{"formula": "tetragonal GeSiO4", "sg": "I-4, no. 82", "case": "In(Si), +2.25% biaxial strain in the (001) plane, 1/4 doping", "xc": "PBE+D3", "net spin moment of the cell [μB]": 1, "largest spin moment on one atom [μB]": 0.107}
{"formula": "hexagonal ZrBe5", "sg": "P6/mmm, no. 191", "case": "neutral V(Zr), in the zirconium-rich limit, using a cell of 54 atoms", "xc": "r2SCAN", "remark": "doubtful", "formation energy [eV]": 4.32}
{"formula": "monoclinic VHfS4", "sg": "C2/m, no. 12", "case": "sheet, 2L", "xc": "PBE", "magnetic moment [μB per atom]": 0.17}
{"formula": "monoclinic Bi2Se2S", "sg": "P2/m, no. 10", "xc": "PET-OMat-S+D3(BJ) (machine-learned potential)", "formation energy [eV per atom]": -0.41}
{"formula": "(11-20) rhombohedral GaBP2 surface", "sg": "R3m, no. 160", "case": "7.0 Å slab", "xc": "r2SCAN", "ionization energy [eV]": 5.59}
{"formula": "trigonal MoSSe", "sg": "P3m1, no. 156", "case": "sheet, number of layers: 1", "xc": "r2SCAN+D3(BJ)", "cleavage energy [J/m²]": 0.45}
{"formula": "CoCuAl2", "sg": "P4/mmm", "case": "(110) surface, 8.1 Å film", "xc": "LDA", "remark": "doubtful", "work function [eV]": 4.95}
{"formula": "(100) orthorhombic CoMnF4 surface", "sg": "Cmmm, no. 65", "case": "6.7 Å slab", "xc": "r2SCAN", "remark": "not the ground state", "ionization energy [eV]": 5.14}
{"formula": "(11-20) trigonal WTaN2 surface", "sg": "P3m1, no. 156", "case": "4.5 Å slab", "xc": "r2SCAN", "work function [eV]": 3.35}
{"formula": "rhombohedral IGZO", "sg": "R3m, no. 160", "case": "neutral V(In), 28 atoms per supercell", "xc": "WC", "net spin moment of the cell [μB]": 3, "largest spin moment on one atom [μB]": 0.526}
{"formula": "rhombohedral MgLiH3", "sg": "R3c, no. 161", "case": "neutral Mg(Li), vs. pure elements, 70 atoms/cell", "xc": "PBEsol", "remark": "doubtful: it includes the strain energy of another functional's geometry", "formation energy [eV]": 2.01}
{"formula": "(11-20) rhombohedral Pb2STe surface", "sg": "R-3m, no. 166", "case": "4.4 Å slab", "xc": "PBEsol", "ionization energy [eV]": 4.84}
{"formula": "(110) chalcopyrite BeSiAs2 surface", "sg": "I-42d, no. 122", "case": "7.5 Å slab", "xc": "r2SCAN", "theoretical smallest direct gap [eV]": 1.245}
{"formula": "InGa4P5", "sg": "Cm", "xc": "r2SCAN", "lattice constant a [Å]": 12.98, "lattice constant b [Å]": 3.910, "lattice constant c [Å]": 9.599, "density [g/cm³]": 4.291, "mean distance to the nearest neighbour [Å]": 2.375, "β of the conventional cell [°]": 119.4}
{"formula": "(001) rutile-type silicon dioxide surface", "case": "12.1 Å slab", "xc": "r2SCAN+rVV10", "electron affinity [eV]": 3.68, "lab value": "SiO2 (amorphous): electron affinity = 0.9 eV (298 K)"}
{"formula": "CuAl3", "sg": "Pm-3m", "case": "(111) surface, 6.8 Å film", "xc": "PET-OMat-S (machine-learned potential)", "surface energy [J/m²]": 0.75}